Task: estimate the rev-vdW-DF2 result for the reaction (CH3)3CNH2* + O* → CH3C(CH2)(CH3)NH2* + OH* on Mo(110) (remark: this method missed its lab check).
Answer: barrier height from the separately adsorbed reactants 1.45 eV

Q: What does r2SCAN+rVV10//rev-vdW-DF2 give for the reaction CH3C(CH)CHC(CH3)CH2O* + O* → CH3C(C)CHC(CH3)CH2O* + OH* on Ru(10-11) (remark: the same calculation in rev-vdW-DF2 missed its lab check)?
A: The barrier height from the separately adsorbed reactants is 1.48 eV.